Computed values

r2SCAN + T-matrix and Boltzmann transport predicts that phosphorus replacing nitrogen (PN) in beta-trisilicon tetranitride (6h N site, charge +1, 1 unpaired electron, no free-carrier scattering, averaged over directions) (remark: this method missed its lab check on dopants that give free carriers; the defect's scattering is probably a little low; leaves out scattering by the defect's spin or reorientation; this method makes the pure crystal's conductivity far too high) has a lattice thermal conductivity at 300 K (1e17 defects/cm³) of 204 W/(m K), a lattice thermal conductivity at 300 K (1e18 defects/cm³) of 198 W/(m K), a lattice thermal conductivity at 300 K (1e19 defects/cm³) of 160 W/(m K) and a lattice thermal conductivity at 300 K (1e20 defects/cm³) of 77.7 W/(m K).